Computed values

## diffusion of the N vacancy along the Σ3 (112)[1-10] symmetric tilt grain boundary in rock-salt TiN
r2SCAN results
remark: not checked against measurements
ΔEm ([1-10]): 2.34 eV
ΔEm ([11-1]): 3.84 eV
minimum migration barrier over directions, relative to the bulk value: -1.44 eV
migration barrier in the easiest direction minus the bulk's, plus the segregation energy: -1.87 eV

## theta-aluminium oxide, Ta_i migration, path: the lowest for long-range travel along one line, charge +2
r2SCAN results
remark: not checked against measurements
E_mig: 1.67 eV

## Nb2N in P-31m, Rh migration by the vacancy mechanism, on Nb's site, paired with a vacancy of Nb
optB86b-vdW on r2SCAN geometries results
remark: not checked against measurements; activation energies built on it missed their lab check
migration energy in the (001) plane: 2.94 eV
upper bound on the barrier to 3D long-range migration, Em: 3.14 eV
highest saddle-point energy for solute jumps, relative to the most stable solute–vacancy pair: 1.94 eV

## iridium monosilicide (IrSi) in #62, vacancy-mediated Be diffusion, Si-site species + V_Si pair, cell setting with b < a < c
RPBE on r2SCAN geometries results
remark: not checked against measurements; activation energies built on it missed their lab check
migration barrier Em (∥ [010]): 0.74 eV
upper bound on the barrier to 3D long-range migration, Em: 1.35 eV
highest saddle-point energy for solute jumps, relative to the most stable solute–vacancy pair: 0.71 eV

## trimolybdenum silicide (Mo3Si) in #223, Sb_i migration
RPBE on r2SCAN geometries results
remark: not checked against measurements
migration barrier in all three dimensions: 2.95 eV
formation energy of the highest transition state for Sb migration, referenced to bulk Sb: 10.25 eV
energy cost of the true interstitial over the most stable form, where it replaces a host atom on its site: 1.83 eV
activation energy for migration as a true interstitial, with no stop on a host atom's site: 1.12 eV

## gallium antimonide (GaSb), F_i migration, path: the lowest for long-range travel, charge -1
HSE06 results
remark: not checked against measurements
E_mig: 0.66 eV
migration volume (positive if pressure raises the barrier): 1.0 Å^3
dE_m/dε for in-plane biaxial strain, (001) plane (ε > 0 in tension): -4 meV/%
smallest signed change in migration barrier per unit tensile strain over all orientations, uniaxial stress along [110]: -23 meV/%
maximum strain derivative of the migration barrier over orientations, uniaxial stress along [110] (tensile strain positive): 19 meV/%

## cubic Y2O3 in Ia-3, Si migration by the interstitial mechanism, path: the lowest for long-range travel, charge 0
HSE06 results
remark: not checked against measurements
E_mig: 1.45 eV

## NiSi2 in Fm-3m, Rh migration by the interstitial mechanism
r2SCAN results
remark: not checked against measurements
migration barrier in all three dimensions: 2.84 eV
formation energy of the highest transition state for Rh migration, referenced to bulk Rh: 3.04 eV

## tungsten carbide (WC) in #187, Os_i migration
optB86b-vdW on r2SCAN geometries results
remark: not checked against measurements
migration energy in the (001) plane: 0.81 eV
upper bound on the barrier to 3D long-range migration, Em: 3.78 eV
formation energy of the highest transition state for Os migration, referenced to bulk Os: 12.61 eV

## Ni2Al3 in #164, vacancy-mediated vanadium diffusion, substituting for Al, as a complex with a vacant Al site
RPBE on r2SCAN geometries results
remark: not checked against measurements; an upper bound; activation energies built on it missed their lab check
migration energy in the (001) plane: 0.61 eV
upper bound on the barrier to 3D long-range migration, Em: 0.89 eV
highest saddle-point energy for solute jumps, relative to the most stable solute–vacancy pair: 0.59 eV

## niobium metal (Nb) in #229, vacancy-mediated Ca diffusion, substituting for Nb, as a complex with a vacant Nb site
PBEsol on r2SCAN geometries results
remark: not checked against measurements
migration barrier in all three dimensions: 0.96 eV
highest saddle-point energy for solute jumps, relative to the most stable solute–vacancy pair: 0.04 eV
vacancy–solute binding energy, positive for attraction: 1.02 eV

## the Si adatom on Ni/Si-terminated δ-Ni2Si(011), ideal cut, lowest-energy termination
PBEsol results
remark: the same calculation in r2SCAN missed its lab check on pure metals' adatoms; a lower path may exist; may depend on the cell's size; this ideal face wouldn't be stable in equilibrium
migration energy Em for motion along [100]: 0.68 eV
sum of formation and migration energies for diffusion along [100], stoichiometric composition at 300 °C: 1.02 eV
migration barrier perpendicular to [100]: 0.62 eV
activation energy Q for diffusion transverse to [100], formation plus migration, at exact stoichiometry and 300 °C: 0.96 eV

## tungsten (W) in #223, vacancy-mediated Ta diffusion, substituting for W, as a complex with a vacant W site
PBEsol on r2SCAN geometries results
remark: not checked against measurements
migration barrier Em (∥ [100]): 3.05 eV
upper bound on the barrier to 3D long-range migration, Em: 3.16 eV
highest saddle-point energy for solute jumps, relative to the most stable solute–vacancy pair: 1.06 eV
vacancy–solute binding energy, positive for attraction: 0.11 eV

## TiTaN2 in #141, vacancy-mediated Ag diffusion, alloy with ordered site occupancy, diffusing atom at a N lattice site, forming a pair with a missing N atom
HSE06 on r2SCAN geometries results
remark: not checked against measurements; a hybrid on so coarse a k-mesh is unreliable in a metal; activation energies built on it missed their lab check
migration barrier Em (∥ [010]): 2.49 eV

## molybdenum phosphide (MoP) in #187, Ag_i migration
RPBE on r2SCAN geometries results
remark: not checked against measurements
migration energy in the (001) plane: 0.81 eV
migration barrier in all three dimensions: 1.59 eV
formation energy of the highest transition state for Ag migration, referenced to bulk Ag: 8.08 eV

## RuTi in #221, vacancy-mediated Mg diffusion, substituting for Ru, as a complex with a vacant Ru site
PBEsol on r2SCAN geometries results
remark: not checked against measurements; an upper bound; activation energies built on it missed their lab check
migration barrier in all three dimensions: 4.16 eV
highest saddle-point energy for solute jumps, relative to the most stable solute–vacancy pair: 3.28 eV

## zinc-blende GaAs in F-43m, Ca migration by the interstitial mechanism, path: the lowest for long-range travel, charge +2
r2SCAN results
E_mig: 1.49 eV

## diffusion of the pair of substitutional P and a vacancy on Al sites along the (211) twin boundary in θ-CuAl2
r2SCAN results
remark: not checked against measurements; a lower path may exist
ΔEm ([01-1]): 1.01 eV
migration barrier in the plane, perpendicular to [01-1]: 1.01 eV
minimum migration barrier over directions, relative to the bulk value: 0.10 eV
migration barrier in the easiest direction minus the bulk's, plus the segregation energy: -0.56 eV

## titanium disilicide (TiSi2) in #63, Ge_i migration, setting with a shortest and b longest
optB86b-vdW on r2SCAN geometries results
remark: not checked against measurements
migration barrier Em (∥ [001]): 1.35 eV
migration energy in the (010) plane: 1.71 eV
migration barrier in all three dimensions: 1.78 eV
formation energy of the highest transition state for Ge migration, referenced to bulk Ge: 5.93 eV
energy cost of the true interstitial over the most stable form, where it replaces a host atom on its site: 1.19 eV
activation energy for migration as a true interstitial, with no stop on a host atom's site: 0.78 eV

## tantalum disilicide (TaSi2) in #180, vacancy-mediated Be diffusion, substituting for Si, as a complex with a vacant Si site
optB86b-vdW on r2SCAN geometries results
remark: not checked against measurements; activation energies built on it missed their lab check
migration energy in the (001) plane: 0.85 eV
upper bound on the barrier to 3D long-range migration, Em: 1.14 eV
highest saddle-point energy for solute jumps, relative to the most stable solute–vacancy pair: 0.78 eV

## diffusion of the pair of substitutional C and a vacancy on Si sites along the Σ11 (113)[1-10] symmetric tilt grain boundary in fluorite CoSi2
r2SCAN results
remark: not checked against measurements; a lower path may exist
ΔEm ([1-10]): 1.84 eV
ΔEm ([33-2]): 2.42 eV
minimum migration barrier over directions, relative to the bulk value: 0.31 eV
migration barrier in the easiest direction minus the bulk's, plus the segregation energy: -1.85 eV

## diffusion of the pair of substitutional Cu and a vacancy on Si sites along the (114)[1-10] symmetric tilt grain boundary in C11b WSi2
RPBE results
remark: not checked against measurements
ΔEm ([1-10]): 1.25 eV
ΔEm ([22-1]): 3.19 eV

## rhombohedral lanthanum aluminum oxide, Zn_i migration, path: the lowest for long-range travel, charge +2
r2SCAN results
remark: not checked against measurements
E_mig: 1.13 eV

## diffusion of the pair of substitutional P and a vacancy on Al sites along the coincidence interface of Al3Sc(111) with O-terminated α-quartz SiO2(0001), periodic interface cell with 3:4 surface cells, 30° between the lattices, SiO2 strain 1.7% × 1.7%
PBEsol results
remark: the same calculation in r2SCAN missed its lab check; an idealized interface; a lower structure may exist
ΔEm ([10-1]): 2.21 eV
ΔEm ([-12-1]): 2.21 eV
minimum migration barrier over directions, relative to the bulk value: 1.06 eV
migration barrier in the easiest direction minus the bulk's, plus the segregation energy: -1.54 eV

## diffusion of the pair of substitutional As and a vacancy on Si sites along the Σ5 (001) twist grain boundary in diamond-cubic Si, charge 0
HSE06 results
remark: not checked against measurements; the saddle's electronic state is unsure
ΔEm ([310]): 2.21 eV
minimum migration barrier over directions, relative to the bulk value: 1.04 eV
migration barrier in the easiest direction minus the bulk's, plus the segregation energy: -1.11 eV

## PtAl2 in Fm-3m, Os migration by the vacancy mechanism, on Al's site, paired with a vacancy of Al
r2SCAN results
remark: not checked against measurements; activation energies built on it missed their lab check
migration barrier in all three dimensions: 2.71 eV
highest saddle-point energy for solute jumps, relative to the most stable solute–vacancy pair: 2.71 eV

## Hf in P63/mmc, Ge migration by the vacancy mechanism, on Hf's site, paired with a vacancy of Hf
RPBE on r2SCAN geometries results
remark: not checked against measurements
migration energy in the (001) plane: 0.74 eV
upper bound on the barrier to 3D long-range migration, Em: 0.88 eV
highest saddle-point energy for solute jumps, relative to the most stable solute–vacancy pair: 0.72 eV
vacancy–solute binding energy, positive for attraction: 0.15 eV

## tantalum monocarbide (TaC) in #225, interstitial vanadium diffusion
optB86b-vdW on r2SCAN geometries results
remark: not checked against measurements
migration barrier in all three dimensions: 0.89 eV
formation energy of the highest transition state for V migration, referenced to bulk V: 8.53 eV

## zirconium disilicide (ZrSi2) in #63, vacancy-mediated Ir diffusion, substitutional on the Si site, bound to V_Si, lattice parameters c < a < b
r2SCAN results
remark: not checked against measurements; activation energies built on it missed their lab check
migration barrier Em (∥ [001]): 1.47 eV
upper-bound migration barrier for diffusion in the (010) plane: 1.58 eV
upper bound on the barrier to 3D long-range migration, Em: 1.73 eV
highest saddle-point energy for solute jumps, relative to the most stable solute–vacancy pair: 1.47 eV

## Ta2AlC in P63/mmc, Sn migration by the interstitial mechanism
r2SCAN results
remark: not checked against measurements
migration energy in the (001) plane: 1.04 eV
upper bound on the barrier to 3D long-range migration, Em: 10.77 eV
formation energy of the highest transition state for Sn migration, referenced to bulk Sn: 3.91 eV

## zinc-blende boron arsenide, Au_i migration, path: the lowest for long-range travel, charge +1
HSE06 results
remark: not checked against measurements
E_mig: 0.76 eV
migration volume (positive if pressure raises the barrier): 4.8 Å^3
strain derivative of the migration barrier for biaxial strain in the (001) plane (tensile positive), minimum over orientations: -99 meV/%
biaxial strain sensitivity of the activation energy for migration, (001) plane, tension positive, signed maximum over orientations: -1 meV/%
smallest signed change in migration barrier per unit tensile strain over all orientations, uniaxial stress along [110]: -115 meV/%
maximum strain derivative of the migration barrier over orientations, uniaxial stress along [110] (tensile strain positive): 115 meV/%

## niobium disilicide (NbSi2) in #180, vacancy-mediated Na diffusion, substituting for Si, as a complex with a vacant Si site
optB86b-vdW on r2SCAN geometries results
remark: not checked against measurements; activation energies built on it missed their lab check
migration barrier Em (∥ [001]): 1.35 eV
upper bound on the barrier to 3D long-range migration, Em: 1.55 eV
highest saddle-point energy for solute jumps, relative to the most stable solute–vacancy pair: 0.08 eV